Simulation summary

Q: What does r2SCAN give for a free-standing wire, 1.18 nm across and running along [110], of cubic osmium monosilicide (OsSi) [Pm-3m] (Os18Si18 per period, 36 atoms in total) (remark: not checked against measurements; magnetic here, unlike the bulk, perhaps spuriously)?
A: The energy ΔE above the bulk crystalline phase (T = 0 K) is 0.683 eV atom⁻¹ and the effective surface energy γ_eff at 0 K (excess energy per nominal area) is 2.55 J/m².

Q: What does RPBE on rescaled r²SCAN geometries give for a free-standing wire, 1.28 nm across and running along [110], of cubic hafnium(III) nitride (HfN) [Fm-3m] (Hf18N18 per period, 36 atoms in total) (remark: not checked against measurements)?
A: The energy ΔE above the bulk crystalline phase (T = 0 K) is 0.462 eV atom⁻¹ and the effective surface energy γ_eff at 0 K (excess energy per nominal area) is 2.03 J/m².

Q: What does RPBE on rescaled r²SCAN geometries give for a free-standing wire, 0.56 nm across and running along [100], of cubic Mo3Al [Pm-3n] (Al2Mo6 per period, 8 atoms in total) (remark: not checked against measurements)?
A: The energy ΔE above the bulk crystalline phase (T = 0 K) is 1.739 eV atom⁻¹ and the effective surface energy γ_eff at 0 K (excess energy per nominal area) is 2.53 J/m².

Task: estimate the r2SCAN result for a free-standing wire, 1.07 nm across and running along [110], of cubic zirconium(III) nitride (ZrN) [Fm-3m] (Zr12N12 per period, 24 atoms in total) (remark: not checked against measurements; magnetic here, unlike the bulk, perhaps spuriously).
Answer: energy ΔE above the bulk crystalline phase (T = 0 K) 0.684 eV atom⁻¹ and effective surface energy γ_eff at 0 K (excess energy per nominal area) 2.42 J/m²